[r2SCAN+rVV10 with HSE06 band edges] Ti₈C₅ (0001) contact to BaCO₃ (100), lattice match 2 (remark: this method failed a lab check: a barrier's change between two metals on one substrate): electron Schottky barrier = 2.23 eV, hole Schottky barrier = 4.04 eV
[r2SCAN+rVV10] Ag(111) on Sr-ended SrZrO3(010) (orthorhombic perovskite structure) (remark: this method failed a lab check: a work of adhesion's change between two substrates): work of separation W_sep = 0.710 J/m^2, adhesion energy W_ad (capped at twice the metal's surface energy) = 0.715 J/m^2, contact angle (CA) = 115 °
[r2SCAN+rVV10] P-3m1 ZrSe2(0001) on P42/mnm MgF2(100), fit 2: work of separation W_sep = 0.174 J/m^2, d_min (film–substrate) = 2.95 Å, interface dipole barrier = -0.0375 eV
[r2SCAN+rVV10 with HSE06 band edges] PrOI (001) on a MoSe₂ (0001) substrate, lattice match 2 (remark: 4f levels left out): E_v(PrOI) - E_v(MoSe₂) = -1.52 eV, E_c(PrOI) - E_c(MoSe₂) = 1.40 eV
[r2SCAN+rVV10 with HSE06 band edges] P21/c Ca3WO6(10-1) on Fd-3m Ge(110), fit 2: E_v(Ca₃WO₆) - E_v(Ge) = -4.00 eV, E_c(Ca₃WO₆) - E_c(Ge) = -0.0511 eV
[r2SCAN+rVV10] SrS (100)/cubic CsPbBr₃ (100) interface: work of separation W_sep = 0.666 J/m^2, d_min (film–substrate) = 2.88 Å, interface dipole barrier = -1.06 eV
[r2SCAN] ScTa on amorphous Al2O3 (remark: a learned potential made the glass): work function Φ of the detached electrode = 3.03 eV, unrelaxed W_ad = 3.93 J/m^2
[r2SCAN+rVV10] Sr₄As₂O (001)/cubic ZnS (100) interface: work of separation W_sep = 1.12 J/m^2, d_min (film–substrate) = 2.37 Å, interface dipole barrier = -1.26 eV
[r2SCAN+rVV10] Sc₂C (0001)/GeS (100) interface: d_min (film–substrate) = 2.53 Å, interface dipole barrier = 0.0580 eV
[r2SCAN+rVV10] CaF₂ (111)/InVO₄ (010) interface: work of separation W_sep = 0.677 J/m^2, d_min (film–substrate) = 2.07 Å, interface dipole barrier = -1.49 eV
[r2SCAN+rVV10] I-42d ZnGeP2(110) on F-43m ZnS(110): work of separation W_sep = 1.55 J/m^2, d_min (film–substrate) = 2.29 Å, interface dipole barrier = 0.156 eV
[r2SCAN+rVV10] Se (10-10)/Gd₃NbO₇ (111) interface: work of separation W_sep = 0.711 J/m^2, d_min (film–substrate) = 1.97 Å, interface dipole barrier = 1.87 eV